Calculated properties

* YF3 (P63/m), (11-20) surface: r2SCAN γ_surf 0.58 J/m^2
* Au3 Zr1 (Pmmn): r2SCAN E_form -0.55 eV per atom
* Cl6 Cs2 Na1 Y1 (Fm-3m): r2SCAN magnetic moment 0.00 μ_B/atom
* BaTa2V2O11 (R-3m): r2SCAN magnetic moment 0.00 μ_B/atom
* Li2 O3 Pd1(10-1) surface (C2/m): r2SCAN γ_surf 1.30 J/m^2
* LiTi2Os3Si3 (Amm2): PBEsol E_form -0.64 eV per atom
* Y5Pd2Pb (I4/mcm): r2SCAN magnetic moment 0.00 μ_B/atom
* Ba2IrPtGa2 (P4mm): r2SCAN+rVV10 atomic volume 24.5 A^3/atom
* As2 W1 (C2/m): PBEsol magnetic moment 0.00 μ_B/atom
* Ag2CdBr4 (Imma): r2SCAN ρ 5.36 g/cm³, energy relative to competing phases 13 meV/atom, E_coh 2.44 eV per atom
* Au2 Np1 Pb1 (Fm-3m): r2SCAN atomic volume 23.3 A^3/atom
* NaH (Fm-3m): r2SCAN calculated band gap 4.40 eV